Relaxed structures from a DFT study of S on Ge's site at the perfect screw dislocation in Ge (Fd-3m)

They can include metastable forms and reference structures, such as a clean host or a free molecule. Learned potentials proposed many of the starting structures, and made any amorphous part.

The defect in the dipole's cell (Ge575S, charge -1, net moment 1 μB), relaxed in r2SCAN:
576
Lattice="21.2816 -19.7002 2.0054 20.7081 19.7002 -2.014 0 0 16.0607" pbc="T T T"
Ge 30.177 10.239 -1.022
Ge 27.849 9.448 -0.786
Ge 13.864 6.919 -0.658
Ge 13.863 9.381 -0.728
Ge 25.535 6.179 -0.565
Ge 16.183 10.219 -0.585
Ge 23.178 10.283 -0.574
Ge 16.175 12.682 -0.555
Ge 25.489 13.583 -0.619
Ge 18.556 6.143 -0.485
Ge 20.872 6.983 -0.478
Ge 20.858 9.443 -0.526
Ge 23.166 12.745 -0.522
Ge 18.493 13.515 -0.478
Ge 18.592 3.684 -0.335
Ge 18.463 15.975 -0.344
Ge 20.773 16.824 -0.32
Ge 20.707 19.28 -0.066
Ge 16.451 0.383 -0.024
Ge 23.317 0.433 -0.042
Ge 40.791 0.405 -0.004
Ge 14.193 -0.473 0.054
Ge 5.837 0.47 0.082
Ge 28.001 -0.486 0.285
Ge 25.728 -3.702 0.431
Ge 14.115 -2.938 0.374
Ge 5.715 2.919 0.371
Ge 36.068 3.643 0.376
Ge 33.756 2.791 0.465
Ge 28.055 -2.928 0.61
Ge 8.048 3.672 0.63
Ge 11.826 -6.3 0.739
Ge 11.836 -3.879 0.663
Ge 8.047 6.152 0.735
Ge 31.35 6.923 0.833
Ge 30.453 -6.947 0.882
Ge 31.352 9.395 0.929
Ge 30.459 -9.419 0.958
Ge 10.356 9.43 1.013
Ge 9.473 -6.998 1.071
Ge 29.069 3.593 1.081
Ge 29.035 6.085 1.128
Ge 10.36 6.961 1.093
Ge 32.75 -6.085 1.208
S 30.118 -0.215 1.221
Ge 12.687 10.224 1.227
Ge 32.709 -3.576 1.269
Ge 26.682 10.275 1.264
Ge 26.676 12.746 1.334
Ge 7.064 -2.778 1.431
Ge 12.756 2.801 1.408
Ge 15.051 6.114 1.397
Ge 17.359 9.409 1.438
Ge 24.353 9.464 1.414
Ge 14.998 13.505 1.437
Ge 22.046 6.166 1.538
Ge 17.371 6.949 1.493
Ge 24.365 7.003 1.45
Ge 19.678 10.247 1.48
Ge 19.664 12.706 1.522
Ge 21.98 13.546 1.509
Ge 4.75 -3.647 1.554
Ge 35.063 -2.903 1.575
Ge 26.74 2.882 1.591
Ge 15.073 3.651 1.554
Ge 10.757 -0.569 1.675
Ge 19.766 2.859 1.71
Ge 22.074 3.705 1.683
Ge 21.946 16.004 1.653
Ge 34.908 -0.451 1.847
Ge 17.545 -0.452 2.044
Ge 24.377 -0.426 2.036
Ge 2.285 0.436 1.981
Ge 12.973 0.372 1.968
Ge 19.849 0.404 1.995
Ge 26.63 0.438 2.043
Ge 37.253 0.382 1.972
Ge 6.976 -0.343 2.112
Ge 20.034 -16.839 2.263
Ge 22.341 -15.988 2.29
Ge 22.227 -3.708 2.321
Ge 17.593 -2.91 2.284
Ge 37.246 2.83 2.332
Ge 22.318 -13.529 2.429
Ge 19.949 -7.003 2.443
Ge 15.285 -3.758 2.383
Ge 24.534 -2.871 2.373
Ge 4.543 3.737 2.385
Ge 15.338 -13.596 2.55
Ge 17.657 -12.76 2.465
Ge 24.633 -12.69 2.511
Ge 17.647 -10.301 2.521
Ge 24.629 -10.23 2.549
Ge 19.963 -9.461 2.483
Ge 15.296 -6.217 2.52
Ge 22.262 -6.164 2.459
Ge 26.948 -6.933 2.64
Ge 10.625 -2.897 2.609
Ge 32.55 3.622 2.619
Ge 12.978 -9.514 2.72
Ge 26.946 -9.388 2.695
Ge 12.983 -7.059 2.732
Ge 29.3 -3.672 2.738
Ge 29.285 -6.138 2.848
Ge 9.204 3.007 2.764
Ge 32.538 6.092 2.775
Ge 9.105 0.596 3.046
Ge 30.175 10.244 2.99
Ge 8.299 -6.138 3.15
Ge 33.96 -7.013 3.212
Ge 30.185 2.996 3.157
Ge 11.55 6.119 3.172
Ge 27.873 6.938 3.201
Ge 27.857 9.42 3.225
Ge 8.316 -3.662 3.275
Ge 11.556 3.647 3.317
Ge 13.86 9.411 3.288
Ge 31.603 -2.863 3.364
Ge 29.945 0.592 3.37
Ge 25.535 6.18 3.449
Ge 13.872 6.943 3.36
Ge 16.186 10.225 3.428
Ge 23.173 10.275 3.436
Ge 25.483 13.571 3.38
Ge 18.547 6.135 3.527
Ge 20.865 6.977 3.532
Ge 20.853 9.437 3.485
Ge 16.172 12.685 3.456
Ge 23.162 12.735 3.488
Ge 18.49 13.521 3.536
Ge 36.256 -3.734 3.572
Ge 3.543 -2.841 3.622
Ge 16.265 2.824 3.625
Ge 25.553 3.722 3.587
Ge 38.572 -2.903 3.683
Ge 23.243 2.883 3.712
Ge 18.579 3.674 3.676
Ge 18.463 15.981 3.67
Ge 20.771 16.827 3.696
Ge 38.512 -0.444 3.916
Ge 3.38 -0.396 3.975
Ge 20.996 -0.426 4.04
Ge 16.313 0.376 3.998
Ge 23.277 0.43 4.02
Ge 33.925 0.378 4.016
Ge 40.822 0.403 3.977
Ge 20.693 19.281 3.971
Ge 13.994 -0.489 4.103
Ge 27.824 -0.381 4.081
Ge 5.638 0.456 4.062
Ge 23.52 -16.81 4.269
Ge 18.855 -16.029 4.305
Ge 18.756 -3.734 4.312
Ge 21.061 -2.882 4.295
Ge 21.145 -12.725 4.447
Ge 18.782 -6.192 4.444
Ge 14.111 -2.939 4.388
Ge 5.714 2.92 4.388
Ge 36.063 3.642 4.408
Ge 18.829 -13.569 4.451
Ge 25.807 -13.506 4.521
Ge 21.135 -10.265 4.493
Ge 16.473 -9.493 4.545
Ge 23.453 -9.426 4.541
Ge 16.468 -7.033 4.516
Ge 23.44 -6.966 4.495
Ge 25.722 -3.667 4.454
Ge 31.742 -0.594 4.46
Ge 33.741 2.806 4.549
Ge 14.159 -12.795 4.608
Ge 25.757 -6.129 4.6
Ge 11.779 -3.694 4.638
Ge 28.037 -2.823 4.596
Ge 28.128 -12.691 4.699
Ge 14.158 -10.339 4.681
Ge 28.128 -10.234 4.718
Ge 11.778 -6.176 4.739
Ge 7.993 3.857 4.686
Ge 8.003 6.277 4.767
Ge 30.465 -6.995 4.911
Ge 31.355 6.941 4.855
Ge 31.354 9.408 4.941
Ge 30.457 -9.453 4.977
Ge 10.365 9.426 5.036
Ge 9.465 -6.984 5.094
Ge 10.357 6.967 5.105
Ge 32.819 -6.291 5.228
Ge 29.031 6.153 5.211
Ge 32.822 -3.871 5.295
Ge 29.034 3.684 5.294
Ge 12.695 10.209 5.279
Ge 26.669 10.286 5.258
Ge 26.662 12.75 5.342
Ge 7.073 -2.82 5.411
Ge 15.049 6.104 5.414
Ge 24.347 9.464 5.426
Ge 12.768 2.764 5.457
Ge 22.039 6.169 5.549
Ge 17.371 6.944 5.511
Ge 24.356 7.004 5.461
Ge 17.358 9.407 5.454
Ge 19.68 10.246 5.494
Ge 19.666 12.707 5.534
Ge 15.013 13.489 5.466
Ge 21.986 13.549 5.522
Ge 4.754 -3.667 5.554
Ge 35.101 -2.934 5.599
Ge 26.705 2.92 5.62
Ge 15.084 3.633 5.577
Ge 9.074 0.549 5.689
Ge 19.757 2.86 5.722
Ge 22.065 3.71 5.694
Ge 21.954 16.01 5.666
Ge 35.174 -0.468 5.915
Ge 17.535 -0.453 6.015
Ge 6.857 -0.392 5.976
Ge 2.287 0.435 6.044
Ge 19.818 0.405 5.992
Ge 37.436 0.377 5.997
Ge 26.723 0.48 6.042
Ge 24.44 -0.396 6.068
Ge 12.862 0.328 6.133
Ge 20.043 -16.844 6.271
Ge 22.35 -15.996 6.3
Ge 22.233 -3.696 6.341
Ge 17.583 -2.909 6.293
Ge 37.276 2.822 6.341
Ge 22.325 -13.537 6.442
Ge 15.279 -3.76 6.403
Ge 24.541 -2.846 6.401
Ge 4.542 3.738 6.397
Ge 17.654 -12.758 6.484
Ge 24.64 -12.695 6.526
Ge 17.645 -10.298 6.539
Ge 19.963 -9.457 6.501
Ge 19.951 -6.998 6.463
Ge 15.296 -6.219 6.528
Ge 22.265 -6.155 6.478
Ge 15.336 -13.598 6.58
Ge 24.629 -10.237 6.563
Ge 26.945 -6.96 6.644
Ge 9.204 2.873 6.632
Ge 12.975 -9.5 6.707
Ge 26.955 -9.424 6.702
Ge 12.975 -7.04 6.697
Ge 29.265 -3.678 6.718
Ge 32.509 3.633 6.679
Ge 29.27 -6.146 6.842
Ge 10.627 -3.023 6.771
Ge 32.523 6.108 6.805
Ge 31.747 -0.651 7.025
Ge 30.173 10.25 7.006
Ge 10.731 -0.613 7.061
Ge 8.278 -6.134 7.171
Ge 31.627 -3.061 7.245
Ge 11.53 6.111 7.183
Ge 27.832 7.037 7.221
Ge 27.836 9.484 7.234
Ge 33.978 -7.039 7.295
Ge 8.276 -3.663 7.322
Ge 30.191 2.87 7.307
Ge 11.514 3.637 7.303
Ge 13.866 9.377 7.315
Ge 13.866 6.916 7.378
Ge 16.186 10.214 7.449
Ge 25.488 13.582 7.401
Ge 18.557 6.143 7.546
Ge 25.522 6.201 7.467
Ge 20.858 9.443 7.503
Ge 23.178 10.282 7.453
Ge 16.179 12.675 7.482
Ge 23.165 12.745 7.506
Ge 36.278 -3.754 7.597
Ge 3.561 -2.843 7.627
Ge 25.535 3.747 7.622
Ge 20.875 6.982 7.553
Ge 18.496 13.512 7.556
Ge 38.583 -2.91 7.711
Ge 16.288 2.833 7.654
Ge 23.229 2.895 7.728
Ge 18.596 3.685 7.7
Ge 18.468 15.971 7.693
Ge 20.776 16.823 7.712
Ge 33.873 0.319 7.893
Ge 38.543 -0.457 7.986
Ge 3.514 -0.394 8
Ge 20.962 -0.42 8.047
Ge 16.458 0.386 8.016
Ge 23.25 0.441 8.018
Ge 40.82 0.405 8.017
Ge 20.709 19.278 7.971
Ge 14.198 -0.47 8.09
Ge 27.833 -0.392 8.097
Ge 5.834 0.47 8.111
Ge 23.517 -16.807 8.293
Ge 18.872 -16.022 8.315
Ge 18.751 -3.725 8.325
Ge 21.055 -2.876 8.309
Ge 30.053 0.56 8.281
Ge 14.116 -2.935 8.406
Ge 5.715 2.919 8.402
Ge 36.076 3.624 8.408
Ge 18.84 -13.565 8.463
Ge 25.811 -13.504 8.545
Ge 21.153 -12.722 8.457
Ge 21.141 -10.263 8.506
Ge 16.461 -7.03 8.533
Ge 23.446 -6.964 8.508
Ge 18.775 -6.186 8.459
Ge 25.741 -3.668 8.462
Ge 33.761 2.76 8.528
Ge 14.148 -12.778 8.628
Ge 16.47 -9.49 8.563
Ge 23.457 -9.422 8.554
Ge 25.765 -6.13 8.607
Ge 28.058 -2.825 8.62
Ge 14.144 -10.309 8.694
Ge 11.836 -3.875 8.694
Ge 8.048 3.67 8.661
Ge 28.123 -12.668 8.765
Ge 28.125 -10.215 8.763
Ge 11.825 -6.295 8.769
Ge 8.047 6.15 8.766
Ge 30.461 -6.974 8.919
Ge 31.356 6.972 8.882
Ge 30.461 -9.44 8.991
Ge 10.358 9.424 9.05
Ge 31.36 9.433 8.962
Ge 9.472 -6.989 9.1
Ge 10.361 6.956 9.127
Ge 29.001 6.281 9.205
Ge 32.785 -6.192 9.256
Ge 28.997 3.862 9.255
Ge 12.689 10.214 9.281
Ge 26.675 10.297 9.294
Ge 32.786 -3.731 9.351
Ge 12.757 2.803 9.441
Ge 15.051 6.116 9.435
Ge 24.351 9.474 9.447
Ge 26.672 12.762 9.362
Ge 7.061 -2.776 9.459
Ge 17.373 6.949 9.527
Ge 24.362 7.014 9.49
Ge 17.36 9.409 9.474
Ge 19.68 10.246 9.513
Ge 15.004 13.494 9.48
Ge 21.98 13.545 9.542
Ge 4.747 -3.647 9.579
Ge 35.108 -2.94 9.61
Ge 26.722 2.93 9.624
Ge 15.075 3.653 9.589
Ge 22.047 6.17 9.574
Ge 19.664 12.705 9.557
Ge 10.756 -0.566 9.704
Ge 19.773 2.862 9.749
Ge 22.082 3.71 9.729
Ge 21.944 16.004 9.688
Ge 35.027 -0.489 9.901
Ge 2.286 0.436 10.014
Ge 12.973 0.374 10.001
Ge 37.332 0.373 9.998
Ge 26.651 0.474 10.022
Ge 17.553 -0.447 10.093
Ge 24.394 -0.39 10.069
Ge 6.971 -0.341 10.142
Ge 19.858 0.41 10.058
Ge 20.047 -16.839 10.289
Ge 22.35 -15.985 10.317
Ge 22.237 -3.695 10.349
Ge 17.597 -2.905 10.32
Ge 15.288 -3.751 10.416
Ge 24.542 -2.84 10.401
Ge 37.273 2.824 10.357
Ge 4.544 3.74 10.415
Ge 22.323 -13.526 10.458
Ge 17.658 -12.764 10.495
Ge 24.637 -12.685 10.54
Ge 19.965 -9.459 10.513
Ge 19.954 -6.998 10.473
Ge 22.268 -6.154 10.488
Ge 15.338 -13.607 10.582
Ge 17.648 -10.302 10.552
Ge 24.634 -10.224 10.578
Ge 15.3 -6.208 10.552
Ge 10.624 -2.892 10.64
Ge 26.95 -9.38 10.722
Ge 26.955 -6.922 10.661
Ge 29.31 -3.644 10.741
Ge 32.561 3.646 10.652
Ge 12.986 -9.494 10.753
Ge 12.988 -7.044 10.764
Ge 9.202 3.008 10.795
Ge 32.555 6.114 10.806
Ge 29.289 -6.118 10.856
Ge 30.127 0.62 10.871
Ge 30.179 10.268 11.028
Ge 9.102 0.597 11.076
Ge 8.298 -6.13 11.179
Ge 30.204 3.029 11.17
Ge 11.549 6.12 11.206
Ge 33.965 -7.027 11.29
Ge 8.313 -3.655 11.303
Ge 31.63 -2.872 11.327
Ge 27.853 7.03 11.278
Ge 13.859 9.412 11.336
Ge 27.846 9.485 11.275
Ge 11.553 3.648 11.35
Ge 13.871 6.944 11.4
Ge 25.484 13.572 11.418
Ge 25.538 6.2 11.491
Ge 20.854 9.438 11.519
Ge 16.186 10.225 11.465
Ge 23.174 10.277 11.473
Ge 16.171 12.685 11.5
Ge 23.163 12.737 11.521
Ge 36.264 -3.748 11.627
Ge 25.575 3.741 11.643
Ge 18.548 6.136 11.561
Ge 20.866 6.979 11.568
Ge 18.489 13.522 11.573
Ge 38.575 -2.907 11.724
Ge 3.543 -2.843 11.653
Ge 16.268 2.825 11.658
Ge 18.581 3.676 11.712
Ge 18.458 15.982 11.713
Ge 20.767 16.827 11.733
Ge 23.269 2.894 11.759
Ge 3.376 -0.397 12.01
Ge 38.52 -0.45 11.975
Ge 28.041 -0.31 11.95
Ge 16.311 0.378 12.036
Ge 33.982 0.377 11.999
Ge 40.824 0.402 12.02
Ge 20.686 19.282 12.016
Ge 13.992 -0.486 12.137
Ge 21.058 -0.412 12.097
Ge 23.365 0.443 12.095
Ge 5.635 0.458 12.094
Ge 31.76 -0.549 12.205
Ge 23.521 -16.809 12.3
Ge 18.872 -16.025 12.329
Ge 18.771 -3.723 12.343
Ge 21.08 -2.87 12.328
Ge 14.113 -2.934 12.42
Ge 5.713 2.922 12.42
Ge 36.091 3.652 12.421
Ge 18.839 -13.565 12.48
Ge 21.153 -12.718 12.476
Ge 21.143 -10.256 12.522
Ge 16.479 -7.023 12.546
Ge 23.456 -6.95 12.521
Ge 18.793 -6.183 12.474
Ge 25.755 -3.633 12.466
Ge 25.809 -13.502 12.551
Ge 14.173 -12.781 12.637
Ge 16.483 -9.483 12.575
Ge 23.462 -9.413 12.57
Ge 25.775 -6.102 12.621
Ge 28.068 -2.76 12.594
Ge 33.785 2.809 12.553
Ge 28.129 -12.684 12.728
Ge 14.169 -10.326 12.709
Ge 28.13 -10.226 12.746
Ge 11.78 -3.685 12.67
Ge 7.992 3.861 12.716
Ge 11.781 -6.164 12.771
Ge 8.002 6.282 12.796
Ge 30.459 -6.973 12.933
Ge 31.376 6.964 12.884
Ge 30.457 -9.436 13.002
Ge 31.366 9.424 12.969
Ge 9.467 -6.967 13.126
Ge 10.355 6.978 13.135
Ge 10.36 9.441 13.064
Ge 29.06 6.175 13.221
Ge 32.791 -6.22 13.272
Ge 29.129 3.718 13.314
Ge 12.683 10.242 13.312
Ge 26.668 10.296 13.318
Ge 32.764 -3.776 13.358
Ge 7.074 -2.819 13.444
Ge 15.049 6.1 13.446
Ge 26.661 12.756 13.388
Ge 12.766 2.764 13.487
Ge 17.37 6.944 13.543
Ge 24.358 7.006 13.503
Ge 17.36 9.407 13.487
Ge 24.348 9.466 13.464
Ge 19.68 10.246 13.526
Ge 14.998 13.506 13.499
Ge 4.755 -3.666 13.588
Ge 35.076 -2.918 13.627
Ge 15.082 3.631 13.608
Ge 22.041 6.17 13.584
Ge 19.668 12.708 13.567
Ge 21.987 13.55 13.555
Ge 9.072 0.55 13.719
Ge 26.8 2.951 13.65
Ge 22.073 3.711 13.73
Ge 21.955 16.011 13.698
Ge 19.764 2.862 13.754
Ge 17.548 -0.452 14.044
Ge 35.114 -0.46 13.973
Ge 6.855 -0.39 14.007
Ge 19.835 0.407 14.023
Ge 37.39 0.377 14.038
Ge 24.659 -0.366 14.125
Ge 2.282 0.434 14.082
Ge 27.05 0.513 14.07
Ge 12.854 0.328 14.164
Ge 20.044 -16.843 14.304
Ge 22.351 -15.995 14.331
Ge 17.59 -2.906 14.322
Ge 15.285 -3.756 14.433
Ge 22.265 -3.675 14.368
Ge 24.585 -2.827 14.428
Ge 37.27 2.826 14.374
Ge 4.54 3.74 14.429
Ge 22.328 -13.534 14.472
Ge 17.665 -12.748 14.511
Ge 19.973 -9.446 14.53
Ge 19.967 -6.985 14.492
Ge 22.285 -6.14 14.506
Ge 15.351 -13.589 14.605
Ge 24.642 -12.69 14.555
Ge 17.656 -10.288 14.568
Ge 24.634 -10.231 14.592
Ge 15.303 -6.213 14.557
Ge 32.517 3.626 14.637
Ge 12.986 -9.489 14.736
Ge 26.96 -9.411 14.729
Ge 12.982 -7.031 14.726
Ge 26.953 -6.943 14.668
Ge 29.278 -3.633 14.716
Ge 9.203 2.875 14.662
Ge 10.627 -3.022 14.804
Ge 31.436 -0.196 14.806
Ge 32.542 6.099 14.82
Ge 29.274 -6.109 14.862
Ge 10.726 -0.612 15.094
Ge 30.316 2.492 15.089
Ge 8.279 -6.132 15.208
Ge 31.549 -2.726 15.217
Ge 11.528 6.115 15.211
Ge 33.951 -6.992 15.329
Ge 11.512 3.64 15.332
Ge 27.858 6.988 15.258
Ge 8.276 -3.661 15.355
Ge 36.248 -3.735 15.631
Ge 25.56 3.719 15.643
Ge 38.56 -2.901 15.746
Ge 3.563 -2.844 15.661
Ge 16.286 2.83 15.681
Ge 23.246 2.89 15.755
Ge 33.705 0.36 15.888
Ge 3.517 -0.394 16.032
Ge 38.5 -0.447 16.028
Ge 21.005 -0.421 16.059
Ge 23.514 -16.807 16.327
Ge 18.867 -16.022 16.346
Ge 21.068 -2.875 16.334
Ge 18.76 -3.722 16.351
Ge 18.838 -13.565 16.493
Ge 21.151 -12.724 16.487
Ge 21.139 -10.267 16.536
Ge 23.441 -6.974 16.54
Ge 18.782 -6.182 16.487
Ge 25.811 -13.501 16.576
Ge 16.476 -9.485 16.591
Ge 23.454 -9.43 16.584
Ge 16.467 -7.026 16.562
Ge 25.76 -6.155 16.639
Ge 14.156 -12.772 16.65
Ge 14.151 -10.305 16.721
Ge 28.123 -12.661 16.795
Ge 28.126 -10.206 16.791
